At the PBE0 level, hexagonal ScY2Cs6As3Se3 (space group P-62m, No. 189) (remark: doubtful: it includes the strain energy of another functional's geometry) shows an energy of mixing ΔE_mix (reference states: Cs2YAsSe and Cs2ScAsSe, both in space group P-6m2) of -2.605 meV/atom.